Computed values

DFT-r2SCAN run on Cd2Zn2S3Te (space group P3m1), Bi substituting for Te (next to 1 Cd and 3 Zn), 1 in 6 finished: substitution energy = 1.94 eV
DFT-r2SCAN run on Cd₇S₃SeTe₃ (space group R3m) finished: lattice constant a = 4.385 Å, lattice constant c = 75.36 Å
DFT-r2SCAN run on LaZn₅Ga₂ (space group Immm), Al-on-Ga substitution, 1 out of 8 finished: density of states within about 0.4 eV of the Fermi level = 0.267 states/eV per atom
vdW-DF-cx run on Cd₄Hg₂S₅Te (space group C222) finished: calculated widest gap near the Fermi level = 0.418 eV, calculated gap between filled and empty levels = 0.418 eV
MS-PBEl run on CsCl-type TiRu, Pb-on-Ru substitution, Pb doping level: 25% finished: density of states within about 0.4 eV of the Fermi level = 0.820 states/eV per atom
AM05 run on Ni₂In₂Bi (space group P3m1), neutral Ni on the Bi site, 30-atom host supercell, chemical potentials taken from the elemental phases (remark: doubtful: it includes the strain energy of another functional's geometry) finished: formation energy = 0.03 eV
r²SCAN+rVV10 run on MnB(001) (space group Cmcm), film 8.8 angstroms in thickness finished: density of states within about 0.2 eV of the Fermi level = 0.336 states/eV per atom, spin polarisation near the Fermi level = -4.86 %, largest spin moment on one atom = 3.120 μB
DFT-HSE06 run on Rb₂TaSCl₅ (space group I4mm), neutral Ta vacancy defect, 36-atom host supercell, chemical potentials taken from the elemental phases (remark: doubtful: it includes the strain energy of another functional's geometry) finished: formation energy = 7.37 eV
DFT-PBEsol run on RhHg2 (space group P4/mmm) finished: density of states within about 0.4 eV of the Fermi level = 0.415 states/eV per atom
DFT-PBEsol run on HfCoPt₂ (space group I4/mmm) finished: longitudinal speed of sound in a polycrystal = 4.647 km/s, transverse speed of sound in a polycrystal = 2.485 km/s, elastic Debye temperature = 335.6 K
r²SCAN+SOC run on In₄GaAs₅(100) (space group I4̄), film 4.7 angstroms in thickness (remark: doubtful: it includes the strain energy of another functional's geometry) finished: surface energy = 0.97 J/m²
mBEEF run on CdHg₂Zn₂Te₅(010) (space group R3m), film 6.7 angstroms in thickness (remark: doubtful: it includes the strain energy of another functional's geometry) finished: surface energy = 0.19 J/m²
DFT-HSE06 run on τ-MnAl (space group P4/mmm), Mg-on-Mn substitution, 1 out of 16 finished: density of states within about 0.4 eV of the Fermi level = 0.383 states/eV per atom, spin polarisation near the Fermi level = -29.80 %, net spin moment of the cell = 55.62 μB, largest spin moment on one atom = 4.134 μB
HSE06+D3(BJ) run on TiMoSe₄ (space group C2/m), 2D sheet, 1L nanosheet (remark: doubtful: it includes the strain energy of another functional's geometry) finished: formation energy = -0.69 eV per atom
DFT-PBEsol run on MgZn₄Se₅ (space group I4̄) finished: volume = 23.1 Å³ per atom
SevenNet-l3i5 (machine-learned potential) run on Sc₆ON₄ (space group C2/m) finished: shear modulus (Hill average) = 95.56 GPa, Young's modulus (Hill average) = 238.8 GPa, highest zone-centre vibration of the computed cell = 539.3 cm⁻¹, energy of mixing from Sc6N5 and Sc6O5 in the C2/m structure = -14.68 meV/atom, Poisson's ratio (Hill average) = 0.250, longitudinal speed of sound in a polycrystal = 8.386 km/s